Computed values

With PBEsol ΔSCF on r2SCAN geometries, we obtain for Pt_Ti in rutile TiO₂ (charge -2, atom: Pt with 6 O at 2.02 to 2.05 Å, part of the defect) (remark: such values missed their lab check, which had only other elements; the ground state's spin is unsure; less sure, as charge may have moved towards the hole) a ΔEB(Pt 4f) relative to Pt_Ti (q = 0) of -1.91 eV.